DFT results

| crystal | method | remark | activation energy from the adsorbed reactant [eV] | transition-state level on the energy profile, with the gas-phase reactant as zero [eV] |
|---|---|---|---|---|
| the reaction Al(CH3)3* → Al(CH3)2* + CH3* on Cu(111) | optB88-vdW//rev-vdW-DF2 | the same calculation in rev-vdW-DF2 missed its lab check; only an estimate, as no saddle converged | 0.30 | -0.56 |
| the reaction CH2CCH2* → CH2CCH* + H* on Mo(321) | RPBE//rev-vdW-DF2 | - | 0.41 | -1.45 |